Computed values

Formula  Symmetry  Functional  ΔEf [eV per atom]  experiment
CsTi2Te3  P4/mmm  r2SCAN meta-GGA  -0.71  -
BaSrNiPoO6  I-4  r²SCAN+U  -1.98  -
Li₄Co₅O₁₀  No. 12  r²SCAN+U  -1.57  -
LiSrNbO₄  No. 82  HSE06 hybrid DFT  -2.77  -
CaPt₂Si  No. 166  r2SCAN meta-GGA  -0.89  -
InTaS₂  No. 194  r²SCAN+rVV10  -1.02  -
LaCoO₂  No. 166  DFT (PBE)  -2.15  -
Cs₂AlTaO₅  No. 129  r2SCAN meta-GGA  -2.64  -
Cd(OH)Cl·2H₂O  No. 1  r²SCAN+rVV10  -1.14  -
NaCaAsO₄  No. 62  r2SCAN meta-GGA  -2.30  -
Ta₅Si₄  No. 191  r2SCAN meta-GGA  -0.40  -
AuInSe₂  No. 113  r²SCAN+rVV10  -0.42  -
AlCr2WO8  Imm2  PBE+U  -2.41  -
Ba₃TiO₅  No. 140  r2SCAN meta-GGA  -3.18  -
Ca₂Ni₂B  No. 15  r2SCAN meta-GGA  -0.10  -
ZrRhPb  F-43m  r2SCAN meta-GGA  -0.55  -
Y₃MgCo₄  No. 25  r2SCAN meta-GGA  -0.03  -
beta-InCl  -  DFT (PBE)  -0.87  InCl (P213): formation enthalpy -186 kJ/mol, or -0.964 eV/atom (298 K)
Ra₄Cu₃TeO₁₂  No. 12  r2SCAN meta-GGA  -1.71  -
paraelectric SbSI  Pnma  optB86b-vdW  -0.32  SbSI (phase not stated): formation enthalpy -25.4 kcal/mol (vapour pressure measurement)
LaIrP  No. 109  r2SCAN meta-GGA  -1.32  -
ThPdPb  P63mc  r2SCAN meta-GGA  -0.74  -
Ac3ThPSe5  Pmn21  r²SCAN+rVV10  -2.19  -
In₂Bi  No. 166  r2SCAN meta-GGA  -0.01  -
LiAlS2  P41212  DFT (PBE)  -1.27  -
Tl₃MnFeS₄  No. 1  r2SCAN meta-GGA  -0.63  -
Mn₃IrH  No. 166  r2SCAN meta-GGA  -0.25  -
Mn₂O₃  No. 9  r²SCAN+U  -1.96  Mn2O3 (phase not stated): formation enthalpy -957 kJ/mol (298 K)
Na₅Li₄Bi₅S₁₂  No. 156  r²SCAN+rVV10  -0.99  -
NaMn₂N₃  No. 5  r2SCAN meta-GGA  -0.31  -
Cu₂InAlTe₄  No. 82  r²SCAN+rVV10  -0.36  -
Na₂HgCl₄  No. 55  r2SCAN meta-GGA  -1.52  -